DFT results

HfRh5Ge (P4/mmm, #123) by r2SCAN meta-GGA => CIE L* 77, a* value 2, b* value -7, C* 7
Pt3Cu2Au (P-3m1, #164) by r2SCAN meta-GGA => CIE L* 85, a* value 0.00, b* value 5, C* 5
Y4ScCu5 (P4/mmm) by r2SCAN meta-GGA => CIE L* 69, a* value 2, b* value 7, C* 7
Sc3NiPt2 (P-3m1, #164) by r2SCAN meta-GGA => CIE L* 70, a* value 7, b* value 20, C* 21
La2Ir2Ge (C2/c, #15) by r2SCAN meta-GGA => CIE L* 74, a* value 2, b* value 1, C* 2
AuSc6S4 (Cmcm) by r2SCAN meta-GGA => CIE L* 75, a* value 2, b* value 14, C* 14
Sr2PtSn3 (Fmmm) by r2SCAN meta-GGA => CIE L* 74, a* value 2, b* value 4, C* 5
Ba3Sr3Pd4 (Amm2, #38) by r2SCAN meta-GGA => CIE L* 76, a* value -6, b* value 5, C* 8
Zr3Zn5 (Cmmm) by r2SCAN meta-GGA => CIE L* 77, a* value -1, b* value -1, C* 1
Ta2V3Co (R-3m, #166) by r2SCAN meta-GGA => CIE L* 83, a* value 0.00, b* value 3, C* 3
RhS2Br12 (R-3m, #166) by r2SCAN+rVV10 => CIE L* 63, a* value -3, b* value -4, C* 5
Cu2Au3 (C2/m) by r2SCAN meta-GGA => CIE L* 83, a* value 2, b* value 9, C* 9